Calculated properties

- (111)-oriented antifluorite Na2Te surface, 12.3 Å film: revPBE (remark: doubtful: it includes the strain energy of another functional's geometry) E_surf 0.12 J m⁻²
- ZnSnO3 (space group C2/m), (001) surface, 18.0 Å film: MACE-MPA-0+D3(BJ) (machine-learned potential) E_surf 0.88 J m⁻²